Computed values

FeRuZn₆ (space group Cmcm); HSE06 (remark: not the ground state; doubtful: it includes the strain energy of another functional's geometry); mixing energy relative to RuZn₃ and FeZn₃ in the I4/mmm structure: -51.57 meV per atom
CaCo₄P₂ (space group P4₂/mnm), neutral phosphorus vacancy (VP), 28-atom cell, from the pure elements; GGA-PBEsol; ΔEf: 4.32 eV
Sc2Ag3Ga2 (space group Cmmm); HSE06; density of states N(E) averaged over approximately EF ± 0.2 eV: 0.445 states/eV per atom
Cu8Ni4InSn3 (space group I4mm); HSE06 (remark: doubtful: it relaxed to a cell whose proportions differ from the given one's by over 8%); calculated bandgap energy: 0.00 eV
In₆Al₂P₇Sb (space group R3m); r²SCAN; unit-cell parameter a: 4.149 Å; c: 81.91 Å
HgGeS (space group P3m1); PET-OMat-S (machine-learned potential); bulk modulus: 10 GPa
Ga8NP7 (space group R3), neutral Ga vacancy (site 4 of 4), 32-atom cell; HSE06; calculated largest gap near EF: 0.710 eV; calculated gap between the highest occupied and lowest unoccupied levels: 0.000 eV
W2Se3Te, S substituting for Se (site 1 of 3) in a sheet, 16.7% S; mBEEF (remark: doubtful); ionization energy: 5.50 eV
CoPdAu₂In (space group P3m1), silver incorporated on the indium sublattice (AgIn), 1 in 6; GGA-PBEsol; density of states N(E) averaged over approximately EF ± 0.4 eV: 0.944 states/eV per atom; spin polarization near EF: 1.56 %; total spin moment per cell: 0.223 μ_B; largest atomic spin magnetic moment: 1.892 μ_B
NiSO₄ (space group Cmcm), neutral interstitial nickel (Niᵢ), 36-atom cell; N12 (remark: not the ground state); total spin moment per cell: 12 μ_B; largest atomic spin magnetic moment: 1.476 μ_B
Ti₂NbSn(110) surface (space group Ama2), 8.5 Å film; HSE06; calculated bandgap energy: 0.00 eV
W₂TiSi₂C₅ (space group P3m1); TM; density of states N(E) averaged over approximately EF ± 0.4 eV: 0.424 states/eV per atom
Ga7AlAs8 (space group Fmm2), Zn substituting for Ga (site 2 of 3), 1 in 14; r²SCAN; unit-cell parameter a: 8.009 Å; unit cell dimension b: 15.96 Å; c: 11.37 Å; ⟨d⟩ from the doped site to its 4 NNs: 2.436 Å; relative change in volume per atom: -0.255 %
Cd2Hg2SeTe3 (space group P-4m2), Al substituting for Hg, 12.5% Al; r²SCAN; unit-cell parameter a: 4.581 Å; c: 12.83 Å; ⟨d⟩ from the doped site to its 4 NNs: 2.664 Å; relative change in volume per atom: -0.057 %
wurtzite CdTe (space group P63mc), neutral H interstitial, 36-atom cell, Te-rich; LDA (remark: doubtful: it includes the strain energy of another functional's geometry); ΔEf: 1.28 eV
AgCu₂Zn₃(110) surface (space group P4/mmm), 8.0 Å film; GGA-PBEsol; calculated bandgap energy: 0.00 eV
La₂PbI₂ (space group R3̄m), two-dimensional crystal, 2 layers; rVV10; calculated bandgap energy: 0.25 eV
La₃Zn₂ (space group I4/mmm), yttrium incorporated on the lanthanum sublattice (YLa) (13-fold site), 1 in 15; GGA-PBEsol; unit-cell parameter a: 3.730 Å; c: 19.12 Å; ⟨d⟩ from the doped site to its 13 NNs: 3.479 Å; relative change in volume per atom: -0.273 %
NbIr3 (space group Pm-3m), Cd substituting for Ir, 1 in 24; PBEsol+DMFT; maximum dynamically screened moment of a d shell in the paramagnetic state: 0.093 μ_B; maximum instantaneous local moment of a d shell: 1.696 μ_B
Hf₁₀In₃Sb₃ (space group P6̄2m), neutral carbon at an interstitial site (Cᵢ), 32-atom cell, from the pure elements; HSE06 (remark: doubtful: it includes the strain energy of another functional's geometry); ΔEf: -2.56 eV
HfNiGe(100) surface (space group Pnma), 12.9 Å film; r²SCAN+rVV10; density of states N(E) averaged over approximately EF ± 0.2 eV: 0.415 states/eV per atom
InGa₅P₂As₄ (space group Cm), neutral indium on the gallium site (InGa) (site 2 of 5), 36-atom cell, from the pure elements; optB88-vdW; ΔEf: 0.35 eV
Sc₃FeC₃ (space group Cmcm), neutral scandium vacancy (VSc) (site 1 of 2), 28-atom cell, from the pure elements; HSE06 (remark: doubtful: it includes the strain energy of another functional's geometry); ΔEf: 4.68 eV
Ca₅Pb₃ (space group P6₃/mcm); r²SCAN; calculated bandgap energy: 0.00 eV